| crystal | space group | functional | remark | excess enthalpy over a mechanical mixture of P$\bar{4}$3m Ba$_3$PbO$_5$ and P$\bar{4}$3m Sr$_3$PbO$_5$ [meV per atom] |
|---|---|---|---|---|
| tetragonal BaSr$_2$PbO$_5$ | P$\bar{4}$2m, #111 | MACE-MPA-0 (machine-learned potential) | doubtful: the cell and its end members may not have kept one structure | 4.838 |